{"compound": "CdPbTe₂", "space_group": "C2/m", "system": "-1.5% biaxial strain in the (001) plane", "method": "GGA-PBE", "V/N [A^3/atom]": 31}
{"compound": "CsCl-type AgSc", "method": "GGA-PBEsol", "density of states within about 0.2 eV of the Fermi energy [states/eV per atom]": 0.833, "⟨vF⟩ [10⁵ m/s]": 4.472}